DFT results

Compound  System  Theory  Remark  Impurity segregation energy with respect to the substitutional position in bulk Rh (negative = attractive) [eV]
cobalt impurity at the CSL Σ9 (114)[1-10] symmetric tilt boundary in fcc rhodium  substitutional at a Rh site 1.7 Å from the GB plane, one solute per 1.23 nm²  r2SCAN  this method missed its lab check  -0.19